Formula; Symmetry; Functional; Remark; Result
IrRh7; Fm-3m; PET-MAD-S 1.6 (machine-learned potential); -; min. optical phonon freq. at Γ (imag. as negative) 113.2 cm⁻¹
Ag2Cs3I; P4/mmm; MACE-MPA-0+D3(BJ) (machine-learned potential); -; min. optical phonon freq. at Γ (imag. as negative) 29.48 cm⁻¹
SnGaMn6; P4/mmm; GGA-PBEsol; "not the ground state; doubtful"; min. optical phonon freq. at Γ (imag. as negative) 123.4 cm⁻¹
Al6N4PAs; P3m1; SevenNet-0 (machine-learned potential); doubtful: it relaxed to a cell whose proportions differ from the given one's by over 8%; min. optical phonon freq. at Γ (imag. as negative) 61.14 cm⁻¹
ZnTi2N; R-3m; PET-MAD-S 1.6 (machine-learned potential); -; min. optical phonon freq. at Γ (imag. as negative) 122.8 cm⁻¹
HgSnPbSe3; Imm2; SevenNet-0 (machine-learned potential); -; min. optical phonon freq. at Γ (imag. as negative) -54.67 cm⁻¹
CuRu5Ni4; P4/mmm; GGA-PBEsol; -; min. optical phonon freq. at Γ (imag. as negative) 67.98 cm⁻¹
BiLa4Mg4P3O2; Amm2; MACE-MPA-0 (machine-learned potential); -; min. optical phonon freq. at Γ (imag. as negative) -29.08 cm⁻¹
FeYB; P4/nmm; DFT-LDA; doubtful; min. optical phonon freq. at Γ (imag. as negative) 111.6 cm⁻¹
Rh6CrLa; P4/mmm; HSE; -; min. optical phonon freq. at Γ (imag. as negative) 46.04 cm⁻¹
BaSb3; P21/c; SevenNet-0 (machine-learned potential); -; min. optical phonon freq. at Γ (imag. as negative) 15.35 cm⁻¹
SbBi3; Im-3m; GGA-PBEsol; -; "min. optical phonon freq. at Γ (imag. as negative) 15.80 cm⁻¹; reflectivity at 589 nm 97.47 %; refractive index at a wavelength of 589 nm 0.192; optical extinction coefficient at a wavelength of 589 nm 5.379; refractive index at a wavelength of 193 nm 1.229; optical extinction coefficient at a wavelength of 193 nm 2.358"